Calculated properties

a free-standing (100) film of 6 cation layers cut from polar orthorhombic (Pca21) HfO2, polar axis c, 1×2 cell, bare, doped with 2 Lu for Hf and 1 O vacancy per 51 Å² cell, dopants in the outermost cation layer / r2SCAN+rVV10 (remark: this method missed its lab check; the doped film is only metastable; the doped film is only metastable with the dopants in the middle; includes a rearrangement of a face with the dopants in the middle) / energy change on moving Lu from the film's middle to the site, negative if favorable -0.465 eV per Lu